Computed values

| crystal | space group | system | functional | remark | result |
|---|---|---|---|---|---|
| Si | - | S-vacancy complex (S_{Si}–V_{Si}), charge +1, spin 1/2, about Cs symmetry, nucleus: Si with 4 Si at 2.35 to 2.36 Å, 3.83 Å from the atom with the most spin, mean of 2 alike | hybrid DFT (HSE06) | - | Voronoi atomic spin population ρ 0.037 electrons; integrated s spin density inside the atomic PAW sphere 0.003 electrons; spin-up minus spin-down p occupation in the atom's PAW sphere 0.014 electrons; N_d↑ − N_d↓ in the atom's PAW sphere 0.001 electrons |
| NaPt₃O₄ | Pm-3n | relaxed using the r2SCAN functional | r2SCAN + Boltzmann transport with a constant mean free path | this method missed its lab check; the bands' parts of the mean Hall coefficient nearly cancel, so unequal scattering could change even its sign | Hall carrier density at 295 K from the absolute value of the average Hall coefficient 52.4 ×10²² cm⁻³; Hall mobility at 295 K divided by the mean free path in nm 0.0524 cm2/V·s |
| amorphous InGaZnO_x (In/Ga/Zn molar ratio 4/1/1) | - | O atom (bonded to 3 In; 2.41 Å from the defect) at interstitial H (charge +1; as a hydroxyl; nearest metals In at 2.3 Å, In at 2.6 Å, Zn at 2.6 Å, In at 2.6 Å and In at 2.8 Å) | DFT (r2SCAN) | such values missed their lab check; a learned potential made the glass | ¹⁷O quadrupolar coupling constant C_Q 5.35 MHz; EFG tensor asymmetry 0.29 |
| m-HfO₂ | - | In dopant on a Hf site (In_{Hf}), charge 0, spin 1/2, about C1 symmetry, nucleus: O with 2 Hf at 2.07 to 2.11 Å, 1 O at 2.33 Å and 1 In at 2.49 Å, with the most spin | PBEsol on HSE06 geometries | a lower, rearranged state exists | ¹⁷O hyperfine coupling (A_xx + A_yy + A_zz)/3 -26.3 MHz; anisotropic ¹⁷O hyperfine coupling constant b (A∥ = a + 2b) -71.8 MHz; ¹⁷O quadrupolar coupling constant C_Q -8.35 MHz; Voronoi atomic spin population ρ 0.473 electrons |
| Br₂ adsorbed on the clean NiSi(010) surface, indexed in the Pnma setting with b shortest | - | coverage 0.89 per nm², reacted: split into 2 × Br (on Si), 1 Br-Br bond opened | RPBE | the thin slab distorts; the surface is metastable, as it has a lower form | min. d(Br–Si), adsorbate Br to surface Si 2.30 Å |
| ZrCl⁻ + NH₂ channel of dissociative attachment to ZrCl(NH₂) in the gas phase | - | - | CCSD(T)//ωB97X-D3(BJ) | not checked against measurements; a ground state's spin is unsure | thermochemical threshold at 0 K 3.29 eV |
| α-cristobalite SiO₂(101) surface with 4.9 single silanol groups per nm² | - | surface O atom (bonded to Si, and to Hf of the adsorbate; 0.3 Å below the adsorbate-free surface's top heavy atom) beside the adsorbed product of the step O-Hf(C5H5)(NMe2)2* + H2O2 → O-Hf(C5H5)(NMe2)(OOH)* + HNMe2 (earlier: HfCp(NMe2)3 binds at O-H and loses NMe2 as HNMe2), coverage = 0.61/nm2 | r2SCAN on r2SCAN+rVV10 geometries | the product may have lower forms | Bader charge on O in the ground state -1.49 e; Bader charge of O with the core hole (hole charge included) -0.85 e |
| SiO₂ etching by aqueous OH⁻ plus N(CH₃)₄⁺ (cluster Si(OH)₂F-OSi(OH)₃, Si-O bond broken) | - | 1 M pre-complexed etchant, +3 explicit H2O, associative route | ωB97M-V/SMD//B3LYP-D4 | this method missed its lab check | relative electronic energy of the pre-reactive complex (separated reactants set to zero) -134.3 kJ/mol; ΔE_el(separated reactants → TS1, Si–O formation + H transfer) -95.4 kJ/mol; electronic energy ΔE of the addition intermediate referenced to the free reactants -136.6 kJ/mol; electronic energy change from the isolated reactants to transition state 2 (Si-O bond dissociation) -96.4 kJ/mol; electronic energy of the exit-channel complex relative to the separated-reactant asymptote -112.7 kJ/mol |
| Al₃Sc | Pm-3m | vacancy-assisted Nb migration, Al-site substitutional–vacancy pair, vacancy also on the Al site | PBEsol on r2SCAN geometries | not checked against measurements | solute–vacancy binding enthalpy at 0 K (positive when the pair is bound) 0.08 eV |
| Mn impurity at the hcp Ru (11-22)[1-100] symmetric tilt GB | - | on Ru sites, solute coverage 1.06 atoms/nm² | LDA + Landauer transport | the same calculation in r2SCAN missed its lab check on pure metals' clean boundaries; the functionals differ widely on the added resistance; what a magnetic solute adds depends strongly on the functional; may not be converged | ΔRA relative to the clean boundary 0.028 fΩ m²; specific resistance 0.418 fΩ m²; mean probability of electron backscattering at the interface 41.3 %; Landauer conductance per unit area 0.9866 ×10¹⁵ S/m² |
| the reaction MoCp(NO)* → Mo(Cp)* + NO* on Mo(111) | - | - | harmonic transition-state theory on r2SCAN+rVV10//rev-vdW-DF2 | the same calculation in rev-vdW-DF2 missed its lab check on barriers; only an estimate, as no saddle converged; a reactant or product has no intact minimum | log₁₀(k_−1/s⁻¹), reverse step, per site with θ = 1 for each reacting adsorbate, T = 300 °C 3.5 |
| hydrogenated a-SiCN containing 39 atom % H (Si₃₆N₂₂C₂₈H₅₄ supercell) | - | reaction Si-N + CH3OH → Si-OCH3 + H-N of one molecule with one Si-N bond, at one 1.77 Å bond picked for a low transition state, with the attacked Si bonded to 2 N and 2 C, and the leaving N to 1 H and 2 Si at angles of 116° and 118° to the bond, before the molecule comes | r2SCAN+rVV10 | the glass is a bond-switching model | partial charge of the attacked silicon from Bader analysis 2.87 e; Bader charge of the leaving nitrogen -1.93 e |
| melt-quenched amorphous InGaZnO₄ (quench rate 270 K/ps) | - | O atom (bonded to 2 In and 1 Zn; to 2 In and 2 Zn without the defect; 3.62 Å from the defect) at interstitial H (charge +1; as a hydroxyl; nearest metals Zn at 2.4 Å, Zn at 2.6 Å, In at 2.7 Å, Ga at 3.0 Å and In at 3.0 Å) | DFT (r2SCAN) | not checked against measurements; a learned potential made the glass; includes a lasting rearrangement of the glass; without the cell's charged background, about 0.2 eV higher per unit of positive charge; with the core hole its sign may differ | O 1s XPS binding energy shift (initial-state approximation) referenced to the mean of all O sites in the defect-free film -0.75 eV; defect-induced initial-state shift in the O 1s binding energy of the same atom -0.33 eV |
| the reaction Mo(N(CH3)2)2* → Mo(CH3NCH2)(N(CH3)2)* + H* on Mo/N-terminated β-Mo2N(001) | - | - | RPBE//rev-vdW-DF2 | the barrier may be too low, as DFT didn't follow the whole path | E_TS − E_IS, with the adsorbed reactant as initial state 0.67 eV |
| gaseous SBr⁻ | - | singlet, anion of: sulfur monobromide | ωB97X-D3(BJ) | - | zero-point energy 0.025 eV; harmonic wavenumber (ω_e) 396 1/cm |
| gas-phase DEA reaction TaHF₂ + e⁻ → TaF₂ + H⁻ | - | - | PBE0-D3(BJ)//ωB97X-D3(BJ) | not checked against measurements; a ground state's spin is unsure | thermochemical threshold at 0 K 2.48 eV |